InGa₂As₃ (P3m1) / DFT (r2SCAN) / V/N 24.7 Å^3/atom
TiCo (P-6m2) / DFT-PBE / V/N 13.5 Å^3/atom
Ba₂SrZr₃O₉ (Cmmm) / DFT (r2SCAN) (remark: doubtful) / orientationally averaged effective hole mass (harmonic average) 1.278 m₀
Pd₃Fe (C2/m) / DFT-PBEsol / V/N 14.0 Å^3/atom
Sb₇GaP₄As₄ (Pmm2) / DFT-PBE / V/N 24.7 Å^3/atom
ordered AuGaS₁.₅Se₀.₅ (Pm) / DFT-PBEsol (remark: doubtful: it includes the strain energy of another functional's geometry) / ΔH_f -0.21 eV per atom
MgCd3O4 (Pm) / DFT-PBEsol / D_calc 5.852 g cm⁻³ / mean nearest-neighbour (NN) spacing 2.083 Å / lattice parameter a 5.619 Å / b-axis length 3.500 Å / c lattice constant 6.140 Å / conventional unit-cell parameter β 90.27 °
barium metatitanate (Amm2), -1% isotropic strain within the (010) plane / rigid-ion Morse (force field) (remark: doubtful) / E_strain 2.830 meV per atom / mean in-plane normal stress in the tension-positive convention -3.600 GPa
NiAs-type titanium monoarsenide (P6₃/mmc), -0.8% isotropic strain within the (0001) plane / DFT (r2SCAN) / lattice parameter a 3.641 Å / c lattice constant 6.086 Å / D_calc 5.836 g cm⁻³ / mean nearest-neighbour (NN) spacing 2.595 Å / shortest center-to-vertex distance in the Ti coordination polyhedron 2.595 Å / distance from Ti to its farthest first-shell neighbor 2.595 Å [experimental value: unstrained TiAs (β, NiAs type, P63/mmc): a = 3.64, c = 6.15 Å]
ordered Ge₀.₉₃₇₅Si₀.₀₆₂₅ (Pm), pressurized to 1 GPa / DFT-PBEsol / calculated band gap 0.00 eV
MnFePd₆ (P4/mmm) / DFT (r2SCAN) / ΔH_f -0.27 eV per atom
ordered In₀.₅Ga₀.₅S, 2D form / HSE03 (remark: doubtful) / electron affinity (EA) 4.37 eV
ordered Hf₀.₂₅Zr₀.₂₅Ti₀.₅O₂ (Cmm2), -0.5% strain applied along the [100] axis / DFT-PBEsol / orientationally averaged effective hole mass (harmonic average) 2.376 m₀ / E_strain 0.364 meV per atom / uniaxial tensile stress (negative in compression) -1.964 GPa
ordered Sn₀.₅Si₀.₅O₂ (P2), +2% strain applied along the [010] axis / DFT (r2SCAN) / distance from Si to its farthest first-shell neighbor 1.644 Å / mean lateral strain ε_lat -0.381 %
dinickel germanide (P6₃/mmc), +1% strain applied along the [0001] axis / DFT (r2SCAN) / electronic density of states near the Fermi level (within about 0.2 eV) 0.579 states/eV per atom
Mg7CdO8 (P2/m) / r2SCAN+rVV10 / calculated lowest direct bandgap 3.625 eV
ordered InTe₀.₅S₀.₅ (Ima2), +2% strain applied along the [100] axis / DFT (r2SCAN) / V/N 30.1 Å^3/atom
bütschliite K₂CaC₂O₆, -3% isotropic strain within the (0001) plane / PBEsol+D3 / calculated lowest direct bandgap 4.244 eV
hafnium(IV) silicate (Imm2) / DFT (r2SCAN) / D_calc 3.204 g cm⁻³ / mean nearest-neighbour (NN) spacing 1.694 Å / lattice parameter a 5.824 Å / b-axis length 9.922 Å / c lattice constant 9.706 Å / average distance from the Hf site to its 4 nearest neighbors 1.928 Å [experimental value: HfSiO4 (hafnon, zircon type, I41/amd): density 7 g/cm³]
ordered Ga₀.₂Al₀.₈As (Cm) / MACE-MPA-0 (machine-learned potential) / Hill-averaged shear modulus G_H 34.92 GPa / Hill-averaged Young's modulus 91.59 GPa / Voigt-Reuss-Hill Poisson ratio ν_VRH 0.311 / empirically estimated Vickers hardness 5.273 GPa / isotropic aggregate V_P 5.710 km/s / aggregate shear-wave velocity V_S 2.988 km/s
InBNSb (R3m) / PET-MAD-S 1.6 (machine-learned potential) / Hill-averaged shear modulus G_H 35.37 GPa / Hill-averaged Young's modulus 93.62 GPa / stiffness matrix element C11 177.7 GPa / stiffness matrix element C12 47.51 GPa / stiffness matrix element C13 35.36 GPa / stiffness matrix element C33 204.2 GPa
MnS (R-3m) / DFT-PBE / lattice parameter a 3.641 Å / c lattice constant 8.828 Å / D_calc 4.276 g cm⁻³ / mean nearest-neighbour (NN) spacing 2.566 Å [experimental value: MnS (Fm-3m): density 4.04 g/cm³ (293 K)]
TlGaSSe, 2D form / BLYP (remark: doubtful) / electron affinity (EA) 4.71 eV
CaF2 (Fm-3m) / GLLB-SC / m_e* 0.62 m₀